DFT results

When tetragonal Na2Zn7Sn2As8 (P4_2/nmc, No. 137) is calculated with HSE06 hybrid DFT, the theoretical band gap is 0.47 eV.

When monoclinic GeSi2O6 (C2/c, No. 15) is calculated with HSE06 hybrid DFT, the theoretical band gap is 5.70 eV.

When tetragonal Ba5Hg3O (P4/mmm, No. 123) is calculated with HSE06 hybrid DFT, the theoretical band gap is 0.00 eV.

When LiNb6O12 (C2/c) is calculated with r2SCANh, the theoretical band gap is 0.00 eV.

We ran HSE06 hybrid DFT on orthorhombic NaCdInI2Br2 (Pnma, No. 62) and found that its theoretical band gap is 2.78 eV.

We ran G0W0 with spin-orbit coupling on tetragonal Ag3Bi4AuCr16O56 (I4, No. 79) and found that its theoretical band gap is 1.72 eV.

We ran r2SCAN meta-GGA on L12 NbRh3 (ISPIN = 1) and found that its theoretical band gap is 0.00 eV.

We ran HSE06 hybrid DFT on tetragonal BeSiSb2 (I-42d, No. 122) and found that its theoretical band gap is 0.92 eV.

When trigonal ScInAl2O6 (P-3m1, No. 164) is calculated with r2SCAN meta-GGA, the theoretical band gap is 3.55 eV.

We ran HSE06 hybrid DFT on rhombohedral CuV13Mo14O77 (R3, No. 146) and found that its theoretical band gap is 0.79 eV.

When monoclinic CdGa4S7 (C2, No. 5) is calculated with HSE06 hybrid DFT, the theoretical band gap is 3.12 eV.

When orthorhombic Rb2OsO5 (Pnma, No. 62) is calculated with HSE06 hybrid DFT, the theoretical band gap is 3.13 eV.

When BeZnSn2As4 (I-4) is calculated with HSE06 hybrid DFT, the theoretical band gap is 1.15 eV.

When monoclinic TiO2 (P2_1/m, No. 11) is calculated with r2SCAN meta-GGA, the theoretical band gap is 2.93 eV. Experimentally, TiO2 (phase not stated) has a band gap of 3.04 eV.

We ran HSE06 hybrid DFT on CaC2S2O6F6 (R-3) and found that its theoretical band gap is 8.56 eV.

We ran HSE06 hybrid DFT on YBi3O6 (R3) and found that its theoretical band gap is 3.65 eV.

When orthorhombic Na2B5C2N3 (C222_1, No. 20) is calculated with r2SCANh, the theoretical band gap is 1.85 eV.

When Mg2TaIr2 (I4/mmm) is calculated with r2SCAN meta-GGA, the theoretical band gap is 0.00 eV.

When tetragonal Pt7ZnGa4 (P4mm, No. 99) is calculated with r2SCAN meta-GGA, the theoretical band gap is 0.00 eV.

We ran G0W0 with spin-orbit coupling on Ag2BeSnS4 (I-4) and found that its theoretical band gap is 2.15 eV.

When trigonal LaAlTeO6 (P-31c, No. 163) is calculated with HSE06 hybrid DFT, the theoretical band gap is 5.63 eV.

We ran an optimally tuned hybrid with spin-orbit coupling on Na4Cu2SbP (Amm2) and found that its theoretical band gap is 1.47 eV.

When rhombohedral In2Nb4N3 (R-3m, No. 166) is calculated with r2SCAN meta-GGA, the theoretical band gap is 0.00 eV.

We ran r2SCAN meta-GGA on orthorhombic Ta6C5 (Cmmm, No. 65) and found that its theoretical band gap is 0.00 eV.

We ran HSE06 hybrid DFT on AlPaBr8 (Pm) and found that its theoretical band gap is 3.18 eV.

We ran HSE06 hybrid DFT on orthorhombic AgPaO3 (Pnma, No. 62) and found that its theoretical band gap is 3.65 eV.

We ran an optimally tuned hybrid with spin-orbit coupling on trigonal CaPbCdF6 (P3m1, No. 156) and found that its theoretical band gap is 6.69 eV.

When MgBeSiB5 (Cmce) is calculated with r2SCAN meta-GGA, the theoretical band gap is 1.44 eV.

We ran r2SCAN meta-GGA on hexagonal Ir2SnSb2 (P6_3/mmc, No. 194) and found that its theoretical band gap is 0.00 eV.

When Mg4Be3ZnH16 (Pm) is calculated with HSEsol, the theoretical band gap is 4.68 eV.

We ran HSE06 hybrid DFT on Cs2MgCl4 (Pnma) and found that its theoretical band gap is 6.51 eV.

We ran HSE06 hybrid DFT on KAcTe2 (R-3m) and found that its theoretical band gap is 2.51 eV.